Calculated properties

1. CsKSBr3I3 (No. 160): DFT-PBEsol density 4.322 g/cm³, mean distance to the nearest neighbour 2.831 Å, lattice constant a 7.633 Å, lattice constant c 18.84 Å, mean distance from K to its 12 nearest neighbours 3.839 Å, mean distance from Cs to its 12 nearest neighbours 3.828 Å